DFT results

1. Cd2Sn2TeSSe2 (space group Cm): rev-vdW-DF2 average distance from the Cd site to its first coordination shell 2.809 Å
2. Sr2CdPBi (space group #11): r2SCAN average distance from the Cd site to its first coordination shell 2.466 Å